Calculated properties

Formula  Case  Method  Remark  Result
clean copper (111) surface  bis(acetylacetonato)dicarbonylruthenium adsorbed on a full inhibitor layer of aniline (bound by aniline → C6H6N* + ½ H2; 5.4 per nm²), 1.48 nm² cell  transition-state theory on optB88-vdW//r2SCAN+rVV10  not checked against measurements; with estimated vibrations  log10 of the molecular desorption rate constant in s⁻¹ at 150 °C 11.6; log10 of the molecular desorption rate constant in s⁻¹ at 250 °C 13.0
TiN (100), bare  H2 adsorbed on a full inhibitor layer of butanoic acid (bound by nPrCOOH → C4H7O2* + ½ H2; 5.6 per nm²), 1.78 nm² cell  transition-state theory on rev-vdW-DF2//r2SCAN+rVV10  r2SCAN+rVV10 missed its lab check on layers' densities and losses  log10 of the molecular desorption rate constant in s⁻¹ at 150 °C 12.4; log10 of the molecular desorption rate constant in s⁻¹ at 250 °C 12.3; log10 of the molecular desorption rate constant in s⁻¹ at 350 °C 12.3; log10 of the molecular desorption rate constant in s⁻¹ at 450 °C 12.2
amorphous SiO<sub>2</sub> surface bearing 4.1 OH groups per nm²  (1,3-cyclohexadiene)(methylcyclopentadienyl)iridium adsorbed on a full inhibitor layer of (dimethylamino)trimethylsilane (bound by SiMe3(NMe2) + H* → SiC3H9* + C2H7N; 2.8 per nm²), 1.45 nm² cell  transition-state theory on ωB97M-V//r2SCAN+rVV10  not checked against measurements; one patch of a glass that a learned potential made; the slab has a lower form; with estimated vibrations  log10 of the molecular desorption rate constant in s⁻¹ at 150 °C 10.5; log10 of the molecular desorption rate constant in s⁻¹ at 250 °C 12.0; log10 of the molecular desorption rate constant in s⁻¹ at 350 °C 13.0
bare W(110)  (cyclopentadienyl)tris(dimethylamido)hafnium adsorbed on a full inhibitor layer of 1-octanethiol (bound by OctSH → C8H17S* + ½ H2; 6.1 per nm²), less one molecule per cell,, 1.48 nm² cell  transition-state theory on optB88-vdW//r2SCAN+rVV10  not checked against measurements; with estimated vibrations  log10 of the molecular desorption rate constant in s⁻¹ at 150 °C 10.8; log10 of the molecular desorption rate constant in s⁻¹ at 250 °C 12.4